Simulation summary

At the WC level, the Ti6ZrGe4 (0001) surface in R-3m (7.0 Å thick) shows a density of states within about 0.2 eV of the Fermi level of 1.371 states/eV per atom.
At the HISS+SOC level, the Ga2Pt2Ca (100) surface in P4/nmm (8.2 Å thick) shows a density of states within about 0.2 eV of the Fermi level of 0.363 states/eV per atom.
At the optB88-vdW level, a (001) thin film of SnCu3 (slab thickness of about 10 Å) shows a density of states within about 0.2 eV of the Fermi level of 0.365 states/eV per atom.
According to TM, the ZrBaP2 (11-20) surface in R-3m (5.9 Å thick) has a density of states within about 0.2 eV of the Fermi level of 0.568 states/eV per atom.
At the r²SCAN+rVV10 level, the Ni2Zr2GeSb (110) surface in I-42d (8.4 Å thick) shows a density of states within about 0.2 eV of the Fermi level of 0.590 states/eV per atom.
According to DFT (PBEsol), the ZrTiCrN3 (110) surface in I4mm (8.7 Å thick) has a density of states within about 0.2 eV of the Fermi level of 0.282 states/eV per atom, a spin polarisation near the Fermi level of -16.15 % and a largest spin moment on one atom of 2.688 μB.
According to hybrid DFT (HSE06), Sc3Ru2PdIn3 in P-62m has a density of states within about 0.2 eV of the Fermi level of 0.637 states/eV per atom.
At the DFT (PBEsol) level, the In3Y2La (110) surface in P4/mmm (10.6 Å thick) shows a density of states within about 0.2 eV of the Fermi level of 0.719 states/eV per atom.
At the DFT (r2SCAN) level, the Pt2Sc2Mg (100) surface in P4/mbm (7.5 Å thick) (remark: doubtful) shows a density of states within about 0.2 eV of the Fermi level of 0.788 states/eV per atom.
According to HISS, the RhNb2 (101) surface in I4/mcm (10.0 Å thick) has a density of states within about 0.2 eV of the Fermi level of 0.744 states/eV per atom.
According to DFT (PBEsol), the GeSi6C (11-20) surface in R3m (7.4 Å thick) has a density of states within about 0.2 eV of the Fermi level of 0.252 states/eV per atom.
At the DFT (PBEsol) level, the (001) surface of Ag8Al in I4/mmm (4.1 Å film) (remark: doubtful: the k-mesh, or the interpolation on it, may be too coarse) shows a density of states within about 0.2 eV of the Fermi level of 0.289 states/eV per atom.
At the DFT (PBEsol) level, the InRh2La2 (100) surface in P4/mbm (3.8 Å thick) shows a density of states within about 0.2 eV of the Fermi level of 0.735 states/eV per atom.
According to hybrid DFT (HSE06), YPo in Fm-3m has a density of states within about 0.2 eV of the Fermi level of 0.584 states/eV per atom and a mean Fermi velocity of 7.953 10⁵ m/s.
According to OFR2, GaPd2SrSi in P4/nmm has a density of states within about 0.2 eV of the Fermi level of 0.590 states/eV per atom.
At the hybrid DFT (HSE06) level, the (110) surface of GdPtSi in I41md (11.6 Å film) shows a density of states within about 0.2 eV of the Fermi level of 0.410 states/eV per atom, a spin polarisation near the Fermi level of 9.39 % and a largest spin moment on one atom of 7.133 μB.
According to hybrid DFT (HSE06), AlZnAg2Y4 in R-3m has a density of states within about 0.2 eV of the Fermi level of 0.543 states/eV per atom.
At the DFT (PBEsol) level, the CoIr2 (001) surface in I4/mmm (10.9 Å thick) shows a density of states within about 0.2 eV of the Fermi level of 1.513 states/eV per atom, a spin polarisation near the Fermi level of -9.26 % and a largest spin moment on one atom of 1.065 μB.
According to r²SCAN+SOC, Cu4Au5Mg in P4/mmm has a density of states within about 0.2 eV of the Fermi level of 0.300 states/eV per atom.
At the DFT (PBEsol) level, the NiPd2Sc3 (10-10) surface in P-3m1 (3.9 Å thick) (remark: doubtful: this method may have relaxed the cell to another structure than the given one) shows a density of states within about 0.2 eV of the Fermi level of 0.731 states/eV per atom.
At the SCAN+rVV10 level, Sn2Pd6Sc in P-62m shows a density of states within about 0.2 eV of the Fermi level of 0.280 states/eV per atom.
At the hybrid DFT (HSE06) level, the (100) surface of Ta8W in I4/mmm (14.7 Å film) shows a density of states within about 0.2 eV of the Fermi level of 0.626 states/eV per atom.
At the optB86b-vdW level, the NiFe2W (100) surface in I-4m2 (5.4 Å thick) shows a density of states within about 0.2 eV of the Fermi level of 1.224 states/eV per atom, a spin polarisation near the Fermi level of -24.00 % and a largest spin moment on one atom of 2.643 μB.
At the DFT-LDA level, the (11-20) surface of TiAgIn in P63/mmc (7.0 Å film) shows a density of states within about 0.2 eV of the Fermi level of 1.049 states/eV per atom.